Computed values

We ran hybrid DFT (HSE06) on Sc on Hf's site next to interstitial Cu in monoclinic HfO2 (P21/c) (charge -1, spin 1/2, about C1 symmetry, nucleus: Cu with 3 O at 1.94 to 2.27 Å, 1 Sc at 2.58 Å and 3 Hf at 2.58 to 2.75 Å, part of the defect and with the most spin) (remark: this charge is never the stable one) and found that its N↑ − N↓ in the atom's Voronoi cell is 0.260 electrons, its l = 0 projected spin population in the atom's PAW sphere is 0.073 electrons, its p-projected spin magnetization within the atom's PAW sphere is 0.034 electrons and its d-projected spin magnetization within the atom's PAW sphere is 0.007 electrons.
When substitutional tin complexed with substitutional gold in diamond cubic silicon (Fd-3m) (charge 0, spin 1/2, about Cs symmetry, nucleus: Si with 4 Si at 2.36 to 2.37 Å, 3.82 Å from the atom with the most spin, mean of 2 alike) is calculated with hybrid DFT (HSE06), the N↑ − N↓ in the atom's Voronoi cell is 0.019 electrons, the l = 0 projected spin population in the atom's PAW sphere is 0.002 electrons and the p-projected spin magnetization within the atom's PAW sphere is 0.007 electrons.